First-principles data

DFT (r2SCAN) run on C4Sc3 (space group P2/c, no. 13), (010) facet finished: work function Φ = 2.42 eV